Calculations on a silicon substitutional on phosphorus (Si<sub>P</sub>) (next to 3 Ga and 1 In) in InGaPAs (#8) (on 1 of 8 sublattice sites) with DFT (PBE) yield an a-axis lattice constant of 15.40 angstrom, a unit-cell parameter b of 4.083 angstrom, a lattice constant c of 7.201 angstrom, an average distance from the dopant site to its 4 nearest neighbors of 2.483 angstrom and a lattice volume change on a per-atom basis of 0.352 %. Calculations on the (0001) facet of tellurium-I (t<sub>film</sub> = 6.0 Å) with revTPSS yield an E<sub>vac</sub> − E<sub>CBM</sub> of 5.11 eV. In experiments on Te (P3121), the electron affinity is 4.6 eV. Calculations on N substituting for O in RuO2 (P42/mnm) (1 in 16) with DFT (PBE) (remark: doubtful: the average over energy may be far from the value at the Fermi level itself, and can even change the other way) yield a density of states within about 0.4 eV of the Fermi energy of 0.639 states/eV per atom. Calculations on Al (aluminum) with DFT (PBEsol) yield an a-axis lattice constant of 4.014 angstrom, a density ρ of 2.771 g cm⁻³, an avg. NN distance r<sub>NN</sub> of 2.838 angstrom and a shortest interatomic contact of 2.838 angstrom. Experiment gives it a = 4.032 Å and a density of 2.7 g/cm³ (fcc).